Sn2CGe in R3m, rhombohedral | PBEsol | density of states within about 0.2 eV of the Fermi level: 0.194 states/eV per atom | mean Fermi velocity: 4.361 10⁵ m/s
RbNaPb2Cl6 in P4/mmm, tetragonal | LDA | energy of formation: -1.44 eV per atom
ordered AlAs0.2Sb0.8 in R3m, rhombohedral, under biaxial strain of +2% in the (0001) plane | PET-OMat-S (machine-learned potential) | volume: 29.7 Å³ per atom
Lu2HfSiO7 in Cm | RPBE | mean electron mass: 0.46 electron masses